Computed values

DFT (PBEsol) run on MgCdHgS3 (space group C222) finished: V/N = 24 Å³ per atom
HSEsol run on Pd4NiAuIn6 (space group I4/mmm) finished: average DOS within approximately ±0.4 eV of the Fermi level = 0.224 states/eV per atom